Computed values

Calculations on the reaction Ru(tmm)(CO)3(g) + 11 H2O(g) → Ru(s) + 7 CO2(g) + 14 H2(g) (tmm: trimethylenemethane) with RPBE//rev-vdW-DF2 (remark: this method missed its lab check, putting depositions too far uphill) yield a ΔE$_{el}$ for the reaction of 3.33 eV, a ΔG$_{rxn}$ (200 °C, each gas at 1 bar) of -3.52 eV, a ΔG$_{rxn}$ (300 °C, each gas at 1 bar) of -4.44 eV and a ΔG$_{rxn}$ (400 °C, each gas at 1 bar) of -5.40 eV.

With optB88-vdW//rev-vdW-DF2, we obtain for the reaction of 1 mol of Rh(CH$_{2}$CHCH$_{2}$)(CO)$_{2}$ gas with 1/4 mol of H$_{2}$O gas yielding 1 mol of solid Rh, 11/12 mol of CH$_{3}$CHCH$_{2}$ gas and 9/4 mol of CO gas (remark: this method missed its lab check, putting depositions too far uphill) a ΔE$_{el}$ for the reaction of 1.05 eV, a ΔG$_{rxn}$ (200 °C, each gas at 1 bar) of -0.36 eV, a ΔG$_{rxn}$ (300 °C, each gas at 1 bar) of -0.63 eV and a ΔG$_{rxn}$ (400 °C, each gas at 1 bar) of -0.90 eV.

With optB88-vdW//rev-vdW-DF2, we obtain for the reaction MoO2(acac)2(g) + 2 SiH4(g) → Mo(s) + 2 Hacac(g) + 2 SiO(g) + 3 H2(g) (Hacac: acetylacetone (enol), acac: acetylacetonate) (remark: this method missed its lab check, putting depositions too far uphill) a ΔE$_{el}$ for the reaction of 3.27 eV, a ΔG$_{rxn}$ (200 °C, each gas at 1 bar) of 0.48 eV, a ΔG$_{rxn}$ (300 °C, each gas at 1 bar) of -0.08 eV and a ΔG$_{rxn}$ (400 °C, each gas at 1 bar) of -0.64 eV.

With RPBE//rev-vdW-DF2, we obtain for the reaction 2 Al(CH3CH(CH2)CH3)3(g) + IrCp(CO)2(g) → IrAl(s) + AlCp(g) + 6 CH3C(CH2)CH3(g) + 2 CO(g) + 3 H2(g) (remark: this method missed its lab check, putting depositions too far uphill) a ΔE$_{el}$ for the reaction of 2.88 eV, a ΔG$_{rxn}$ (200 °C, each gas at 1 bar) of -4.36 eV, a ΔG$_{rxn}$ (300 °C, each gas at 1 bar) of -5.66 eV and a ΔG$_{rxn}$ (400 °C, each gas at 1 bar) of -6.95 eV.

Calculations on the reaction 3 Rh(Me-amd)(CO)2(g) + 4 SiH3CH3(g) → Rh3Si4(s) + 3 HMe-amd(g) + 2 C2H4(g) + 6 CO(g) + 13/2 H2(g) (HMe-amd: N,N'-dimethylacetamidine, Me-amd: N,N'-dimethylacetamidinate) with RPBE//rev-vdW-DF2 (remark: this method missed its lab check, putting depositions too far uphill) yield a ΔE$_{el}$ for the reaction of 1.56 eV, a ΔG$_{rxn}$ (200 °C, each gas at 1 bar) of -5.05 eV, a ΔG$_{rxn}$ (300 °C, each gas at 1 bar) of -6.30 eV and a ΔG$_{rxn}$ (400 °C, each gas at 1 bar) of -7.54 eV.

With RPBE//rev-vdW-DF2, we obtain for the reaction Ir(acac)(CO)2(g) + 9/4 N2H4(g) → Ir(s) + 4 CO(g) + 2 H2(g) + 9/4 N2(g) + 3 CH4(g) (acac: acetylacetonate) (remark: this method missed its lab check, putting depositions too far uphill) a ΔE$_{el}$ for the reaction of -0.41 eV, a ΔG$_{rxn}$ (200 °C, each gas at 1 bar) of -6.82 eV, a ΔG$_{rxn}$ (300 °C, each gas at 1 bar) of -7.93 eV and a ΔG$_{rxn}$ (400 °C, each gas at 1 bar) of -9.04 eV.

Calculations on the reaction Sc(acac)3(g) + 3 [AlCl3]2(g) + 6 H2(g) → Al3Sc(s) + 3 Al(acac)Cl2(g) + 12 HCl(g) (acac: acetylacetonate) with RPBE//rev-vdW-DF2 (remark: this method missed its lab check, putting depositions too far uphill) yield a ΔE$_{el}$ for the reaction of 12.00 eV, a ΔG$_{rxn}$ (200 °C, each gas at 1 bar) of 8.38 eV, a ΔG$_{rxn}$ (300 °C, each gas at 1 bar) of 7.64 eV and a ΔG$_{rxn}$ (400 °C, each gas at 1 bar) of 6.92 eV.

With rev-vdW-DF2, we obtain for the reaction Rh(CH2CHCH2)(CO)2(g) + Al(CH3)3(g) + 4/3 H2(g) → RhAl(s) + 11/9 CH3CHCH2(g) + 2 CO(g) + 7/3 CH4(g) (remark: this method missed its lab check, putting depositions too far uphill) a ΔE$_{el}$ for the reaction of -2.86 eV, a ΔG$_{rxn}$ (200 °C, each gas at 1 bar) of -3.87 eV, a ΔG$_{rxn}$ (300 °C, each gas at 1 bar) of -4.11 eV and a ΔG$_{rxn}$ (400 °C, each gas at 1 bar) of -4.34 eV.

With r2SCAN+rVV10//rev-vdW-DF2, we obtain for the reaction 1/2 [NiCl2]2(g) + 3 SiH3N(CH3)2(g) → NiSi2(s) + 3 CH3NCH2(g) + SiCl2(g) + 6 H2(g) (remark: this method missed its lab check, putting depositions too far uphill) a ΔE$_{el}$ for the reaction of 3.04 eV, a ΔG$_{rxn}$ (200 °C, each gas at 1 bar) of -1.39 eV, a ΔG$_{rxn}$ (300 °C, each gas at 1 bar) of -2.16 eV and a ΔG$_{rxn}$ (400 °C, each gas at 1 bar) of -2.94 eV.

With r2SCAN+rVV10//rev-vdW-DF2, we obtain for the reaction MoI4(g) + 3 SiH3CH3(g) → MoSi2(s) + SiI4(g) + 9/2 H2(g) + 3 CH3(g) (remark: this method missed its lab check, putting depositions too far uphill) a ΔE$_{el}$ for the reaction of 3.02 eV, a ΔG$_{rxn}$ (200 °C, each gas at 1 bar) of 0.20 eV, a ΔG$_{rxn}$ (300 °C, each gas at 1 bar) of -0.29 eV and a ΔG$_{rxn}$ (400 °C, each gas at 1 bar) of -0.79 eV.

Calculations on the reaction 7/3 IrAl(s) + IrCl(CO)3(g) → Al2O3(s) + 10/3 Ir(s) + 3 C(s) + 1/6 [AlCl3]2(g) with rev-vdW-DF2 (remark: this method missed its lab check, putting depositions too far uphill) yield a ΔE$_{el}$ for the reaction of -9.03 eV, a ΔG$_{rxn}$ (200 °C, each gas at 1 bar) of -7.57 eV, a ΔG$_{rxn}$ (300 °C, each gas at 1 bar) of -7.28 eV and a ΔG$_{rxn}$ (400 °C, each gas at 1 bar) of -6.99 eV.

Calculations on the reaction 2 Ru(dmbd)(CO)3(g) + 6 SiH3Cl(g) → Ru2Si3(s) + 3 SiCl2(g) + 6 C2H2(g) + 6 CO(g) + 13 H2(g) (dmbd: 2,3-dimethylbutadiene) with r2SCAN+rVV10//rev-vdW-DF2 (remark: this method missed its lab check, putting depositions too far uphill) yield a ΔE$_{el}$ for the reaction of 23.91 eV, a ΔG$_{rxn}$ (200 °C, each gas at 1 bar) of 8.79 eV, a ΔG$_{rxn}$ (300 °C, each gas at 1 bar) of 6.09 eV and a ΔG$_{rxn}$ (400 °C, each gas at 1 bar) of 3.37 eV.

Calculations on the reaction 2 RuAl(s) + AlH(CH3)2(g) → Ru2Al3(s) + 1/4 C(s) + 7/4 CH4(g) with optB88-vdW//rev-vdW-DF2 (remark: this method missed its lab check, putting depositions too far uphill) yield a ΔE$_{el}$ for the reaction of -2.22 eV, a ΔG$_{rxn}$ (200 °C, each gas at 1 bar) of -2.17 eV, a ΔG$_{rxn}$ (300 °C, each gas at 1 bar) of -2.18 eV and a ΔG$_{rxn}$ (400 °C, each gas at 1 bar) of -2.19 eV.

Calculations on the reaction 1/2 [Cu(iPr-amd)]2(g) + 3/2 [AlCl3]2(g) + 11/2 H2(g) → CuAl2(s) + AlH2(iPr-amd)(g) + 9 HCl(g) (iPr-amd: N,N'-diisopropylacetamidinate) with RPBE//rev-vdW-DF2 (remark: this method missed its lab check, putting depositions too far uphill) yield a ΔE$_{el}$ for the reaction of 8.42 eV, a ΔG$_{rxn}$ (200 °C, each gas at 1 bar) of 6.26 eV, a ΔG$_{rxn}$ (300 °C, each gas at 1 bar) of 5.82 eV and a ΔG$_{rxn}$ (400 °C, each gas at 1 bar) of 5.39 eV.

Calculations on the reaction Ni(CH2CHCH2)Cp(g) + 1/3 Si3H8(g) → NiSi(s) + 8/5 CpH(g) + 23/15 H2(g) with rev-vdW-DF2 (remark: this method missed its lab check, putting depositions too far uphill) yield a ΔE$_{el}$ for the reaction of -1.47 eV, a ΔG$_{rxn}$ (200 °C, each gas at 1 bar) of -2.53 eV, a ΔG$_{rxn}$ (300 °C, each gas at 1 bar) of -2.73 eV and a ΔG$_{rxn}$ (400 °C, each gas at 1 bar) of -2.92 eV.

Calculations on the gas-to-solid reaction forming one TiSi$_{2}$(s) from TiCl$_{4}$(g) and 4/3 Si$_{3}$H$_{8}$(g), with 2 SiCl$_{2}$(g) and 16/3 H$_{2}$(g) as by-products with r2SCAN+rVV10//rev-vdW-DF2 (remark: this method missed its lab check, putting depositions too far uphill) yield a ΔE$_{el}$ for the reaction of 2.93 eV, a ΔG$_{rxn}$ (200 °C, each gas at 1 bar) of -0.01 eV, a ΔG$_{rxn}$ (300 °C, each gas at 1 bar) of -0.55 eV and a ΔG$_{rxn}$ (400 °C, each gas at 1 bar) of -1.10 eV.

With RPBE//rev-vdW-DF2, we obtain for the reaction W((CH3)3CN)2(N(CH3)2)2(g) → W(s) + 3/2 CH3C(CH2)CH3(g) + 2 CH3NCH2(g) + 2 HCN(g) + 3 H2(g) (remark: this method missed its lab check, putting depositions too far uphill) a ΔE$_{el}$ for the reaction of 5.95 eV, a ΔG$_{rxn}$ (200 °C, each gas at 1 bar) of -0.40 eV, a ΔG$_{rxn}$ (300 °C, each gas at 1 bar) of -1.51 eV and a ΔG$_{rxn}$ (400 °C, each gas at 1 bar) of -2.62 eV.